When the reaction O-H* + Hf(OtBu)4 → O-Hf(OtBu)3* + tBuOH (Hf(OtBu)4 = tetrakis(tert-butoxo)hafnium) at a full inhibitor layer of bis(dimethylamino)dimethylsilane (bound by SiMe2(NMe2)2 + H* → SiC4H12N* + C2H7N; 1.7 per nm²) on amorphous HfO2 with 6.7×10¹⁴ OH/cm² (1.19 nm² slab cell, gas phase at 10 Pa) is calculated with transition-state theory on HSE06-D3(BJ)//r2SCAN+rVV10 (remark: not checked against measurements; a higher saddle may lie on the way; a surface atom is drawn up, over an unknown barrier; an unconfirmed saddle; crowded by its periodic images; one patch of a glass that a learned potential made; with estimated vibrations), the log10 of net reaction events per site per second at 150 °C, disregarding competing reactions is -10.8, the log10 of net reaction events per site per second at 250 °C, disregarding competing reactions is -9.6 and the log10 of net reaction events per site per second at 350 °C, disregarding competing reactions is -9.2.

We ran transition-state theory on r2SCAN+rVV10 on the reaction Hf(NMe2)4 → Hf(NMe2)3* + NMe2* (Hf(NMe2)4 = tetrakis(dimethylamido)hafnium) at a full inhibitor layer of 1-hexyne (bound by BuCCH → C6H9* + ½ H2; 6.1 per nm²) on bare (111) face of copper (1.48 nm² slab cell, gas phase at 10 Pa) (remark: not checked against measurements; a surface atom is drawn up, over an unknown barrier; from a constrained structure, not a true saddle; its electronic state is in doubt; the final products' energy is unknown; with estimated vibrations) and found that its log10 of net reaction events per site per second at 150 °C, disregarding competing reactions is -52.4, its log10 of net reaction events per site per second at 250 °C, disregarding competing reactions is -43.4 and its log10 of net reaction events per site per second at 350 °C, disregarding competing reactions is -37.3.

We ran transition-state theory on rev-vdW-DF2//r2SCAN+rVV10 on the reaction OH* + benzotriazole → C6H4N3* + H2O on SiOCH, modeled as methylated amorphous SiO2 with 2.8 Si-CH3 and 1.4 OH per nm² (1.45 nm² slab cell, gas phase at 10 Pa) (remark: this method missed its lab check on sticking probabilities; one patch of a glass that a learned potential made; the slab may have a lower form) and found that its log10 of net reaction events per site per second at 150 °C, disregarding competing reactions is -8.2, its log10 of net reaction events per site per second at 250 °C, disregarding competing reactions is -7.0, its log10 of net reaction events per site per second at 350 °C, disregarding competing reactions is -6.2 and its log10 of net reaction events per site per second at 450 °C, disregarding competing reactions is -5.6.

We ran transition-state theory on optB88-vdW//r2SCAN+rVV10 on the reaction Ta(NMe2)5 → C10H29N5Ta* + H* (by C-H scission; Ta(NMe2)5 = pentakis(dimethylamido)tantalum) at a full inhibitor layer of aniline (bound by aniline → C6H6N* + ½ H2; 1.9 per nm²) on bare (0001) face of ruthenium (1.57 nm² slab cell, gas phase at 10 Pa) (remark: not checked against measurements; a product has no bond to the surface, and might desorb; assumes that the H is carried off; with estimated vibrations) and found that its log10 of net reaction events per site per second at 150 °C, disregarding competing reactions is 0.1, its log10 of net reaction events per site per second at 250 °C, disregarding competing reactions is -1.1 and its log10 of net reaction events per site per second at 350 °C, disregarding competing reactions is -1.9.